Simulation summary

lithium strontium orthosilicate (Li2SrSiO4) (space group I-42m) by PBEsol+D3 → average volume per atom 10.9 Å³/atom
ordered Ca0.2Ba0.8Se0.6S0.4 (space group Cm), at the lattice parameters of CaPb4Se3S2 by sX-LDA → calculated lowest direct bandgap 2.097 eV
Cu3In2 (space group C2/m) by DFT-HSE06 → near-Fermi-level density of states (DOS, window half-width ≈ 0.2 eV) 0.246 states/eV per atom
InSbSeTe2 (space group C2/m) by BEEF-vdW → formation energy -0.27 eV atom⁻¹
KCu2NbS4 (space group Ama2) by SevenNet-0 (machine-learned potential) → formation energy -0.84 eV atom⁻¹
InAlPSb (space group P2221) by HSEsol (remark: without LO-TO splitting) → highest-frequency Γ mode without LO–TO splitting 381 1/cm
GdSiO (space group C2/m), uniaxial strain ε = -1% along [11-20] by DFT-PBEsol → net magnetization 0.00 μB per atom
NbAlN2 (space group I41/amd) by SG4 → average volume per atom 9.5 Å³/atom